According to DFT (r2SCAN), AgCu4Al5 [C2/m] (+1.2% uniaxial strain along [010]) has a longest distance from Ag to its first shell of neighbours of 2.727 Å and a mean transverse strain of -0.376 %. According to DFT (r2SCAN), Ag3Sb [Pmm2] has a longest distance from Ag to its first shell of neighbours of 3.206 Å. At the DFT-PBEsol level, Co3Ag [Pmmm] (+1.5% biaxial strain in the (001) plane) shows a longest distance from Ag to its first shell of neighbours of 2.665 Å and a strain normal to the (001) plane of -1.545 %. According to DFT (r2SCAN), YAgSTe [Pmm2] (-2% biaxial strain in the (001) plane) has a longest distance from Ag to its first shell of neighbours of 2.865 Å and a strain normal to the (001) plane of 2.072 %. According to DFT-PBEsol, AgCuAl [Imm2] has a longest distance from Ag to its first shell of neighbours of 3.239 Å. According to DFT-PBE, AgCuHgI4 [P222] (+1% biaxial strain in the (001) plane) has a longest distance from Ag to its first shell of neighbours of 2.862 Å and a strain normal to the (001) plane of -1.143 %. At the DFT-PBEsol level, LiAgP2S6 [C2] (-1% biaxial strain in the (010) plane) shows a longest distance from Ag to its first shell of neighbours of 2.590 Å and a strain normal to the (010) plane of 1.044 %. At the DFT-PBE level, Na5AgF6 [P2/m] (+1.6% uniaxial strain along [100]) shows a longest distance from Ag to its first shell of neighbours of 2.509 Å and a mean transverse strain of -0.457 %. At the DFT (LDA) level, AgSnF6 [P-1] (-1.5% biaxial strain in the (001) plane) shows a longest distance from Ag to its first shell of neighbours of 2.077 Å and a strain normal to the (001) plane of 1.527 %. At the DFT-PBEsol level, Ag3Cd [Pnnm] (+1% biaxial strain in the (100) plane) shows a longest distance from Ag to its first shell of neighbours of 2.972 Å and a strain normal to the (100) plane of -0.996 %. According to DFT-PBEsol, Li3Ag2F5 [Immm] has a longest distance from Ag to its first shell of neighbours of 2.608 Å. At the DFT-PBEsol level, CaAgO2 [Cmme] (+1.2% uniaxial strain along [001]) shows a longest distance from Ag to its first shell of neighbours of 2.257 Å and a mean transverse strain of -0.308 %.